Compound & Space group & Method & Calculated energy band gap [eV] \\
\hline
MgGa$_{2}$GeN$_{4}$ & I-4 & DD-r²SCANH & 3.73 \\
AlBiO$_{4}$ & P3$_{1}$21 & DD-r²SCANH & 4.06 \\